Calculated properties

| Formula | Case | Functional | Remark | Result |
|---|---|---|---|---|
| a-Si₃N₄ slab terminated by NH₂ (4.3 nm⁻²) and NH (4.3 nm⁻²) | tricarbonyl(trimethylenemethane)ruthenium adsorbed on a full inhibitor layer of HCOOH (bound by HCOOH + NH2* → CHO2* + NH3; 4.3 per nm²), less one molecule per cell,, slab cell with a surface area of 1.16 nm² | transition-state theory on ωB97M-V//r2SCAN+rVV10 | not checked against measurements; one patch of a glass that a learned potential made; the slab has a lower form; with estimated vibrations | Arrhenius activation energy of molecular desorption (250 °C) 0.57 eV; log10 of the rate constant of molecular desorption in s⁻¹ (150 °C) 10.8; log10 of the rate constant of molecular desorption in s⁻¹ (250 °C) 12.1; log10 of the rate constant of molecular desorption in s⁻¹ (350 °C) 12.9 |
| a-SiO₂ with an OH site density of 4.1 sites/nm² | bis(cyclopentadienyl)ruthenium adsorbed on a full inhibitor layer of bis(dimethylamino)dimethylsilane (bound by SiMe2(NMe2)2 + H* → SiC4H12N* + C2H7N; 2.1 per nm²), less one molecule per cell,, slab cell with a surface area of 1.45 nm² | transition-state theory on rev-vdW-DF2//r2SCAN+rVV10 | not checked against measurements; one patch of a glass that a learned potential made; the reference layer relaxed to a lower form; the slab has a lower form; with estimated vibrations | Arrhenius activation energy of molecular desorption (250 °C) 0.51 eV; log10 of the rate constant of molecular desorption in s⁻¹ (150 °C) 10.2; log10 of the rate constant of molecular desorption in s⁻¹ (250 °C) 11.4; log10 of the rate constant of molecular desorption in s⁻¹ (350 °C) 12.1 |
| bare Ru(0001) | (cyclopentadienyl)tris(dimethylamido)hafnium adsorbed on a full inhibitor layer of butylamine (bound by BuNH2 → C4H10N* + ½ H2; 2.5 per nm²), 1.57 nm² cell | transition-state theory on optB88-vdW//r2SCAN+rVV10 | not checked against measurements; with estimated vibrations | Arrhenius activation energy of molecular desorption (250 °C) 0.98 eV; log10 of the rate constant of molecular desorption in s⁻¹ (150 °C) 7.4; log10 of the rate constant of molecular desorption in s⁻¹ (250 °C) 9.7; log10 of the rate constant of molecular desorption in s⁻¹ (350 °C) 11.2 |
| clean W(110) surface | MoOF4 adsorbed on a full inhibitor layer of bis(dimethylamino)dimethylsilane (bound by SiMe2(NMe2)2 → SiC4H12N* + C2H6N*; 1.3 per nm²), less one molecule per cell,, slab cell with a surface area of 1.48 nm² | transition-state theory on rev-vdW-DF2//r2SCAN+rVV10 | not checked against measurements; with estimated vibrations | Arrhenius activation energy of molecular desorption (400 °C) 3.93 eV; log10 of the rate constant of molecular desorption in s⁻¹ (250 °C) -19.4; log10 of the rate constant of molecular desorption in s⁻¹ (400 °C) -10.9; log10 of the rate constant of molecular desorption in s⁻¹ (550 °C) -5.6 |
| a-HfO₂ with an OH site density of 6.7 sites/nm² | tricarbonyl(trimethylenemethane)ruthenium adsorbed on a full inhibitor layer of butylphosphonic acid (bound by BuPO3H2 + OH* → PC4H10O3* + H2O; 3.3 per nm²), slab cell with a surface area of 1.19 nm² | transition-state theory on r2SCAN+rVV10 | not checked against measurements; one patch of a glass that a learned potential made; with estimated vibrations | Arrhenius activation energy of molecular desorption (250 °C) 0.47 eV; log10 of the prefactor of molecular desorption in s⁻¹ (250 °C) 17.6; log10 of the rate constant of molecular desorption in s⁻¹ (150 °C) 11.9; log10 of the rate constant of molecular desorption in s⁻¹ (250 °C) 13.0 |
| amorphous Al2O3 with 7.2 OH per nm² | bis(ethylcyclopentadienyl)ruthenium adsorbed on a full inhibitor layer of butylphosphonic acid (bound by BuPO3H2 + OH* → PC4H10O3* + H2O; 5.4 per nm²), less one molecule per cell,, 1.11 nm² cell | transition-state theory on rev-vdW-DF2//r2SCAN+rVV10 | not checked against measurements; one patch of a glass that a learned potential made; the reference layer relaxed to a lower form; the slab has a lower form; with estimated vibrations | Arrhenius activation energy of molecular desorption (250 °C) 0.62 eV; log10 of the rate constant of molecular desorption in s⁻¹ (150 °C) 10.8; log10 of the rate constant of molecular desorption in s⁻¹ (250 °C) 12.2 |